DFT results

monoclinic C₈H₂₀Cl₄N₂Pb in P2₁/c, monoclinic
functional: r²SCAN+rVV10
elastic constant (C44): 7.8 GPa
elastic constant (C55): 9.0 GPa
elastic constant (C66): 3.5 GPa
elastic constant (C15): -2.7 GPa
elastic constant (C25): -4.4 GPa
elastic constant (C35): -1.2 GPa

monoclinic C₈H₁₀Br₂MnN₄O₂ in C2/c, monoclinic
functional: r²SCAN+rVV10
elastic constant (C11): 33.3 GPa
elastic constant (C12): 9.5 GPa
elastic constant (C13): 11.3 GPa
elastic constant (C22): 25.5 GPa
elastic constant (C23): 15.9 GPa
elastic constant (C33): 25.3 GPa

Sr6Nb2O11 in P1
functional: r2SCAN
elastic constant (C11): 152 GPa
elastic constant (C12): 67.2 GPa
elastic constant (C13): 61.9 GPa
elastic constant (C22): 160 GPa
elastic constant (C23): 62.6 GPa
elastic constant (C33): 203 GPa

triclinic IrPdSe₆ in P1̄, triclinic
functional: r²SCAN+rVV10
elastic constant (C44): 12.4 GPa
elastic constant (C55): 29.0 GPa
elastic constant (C66): 47.8 GPa
elastic constant (C14): 0.8 GPa
elastic constant (C15): -12.4 GPa
elastic constant (C16): -4.6 GPa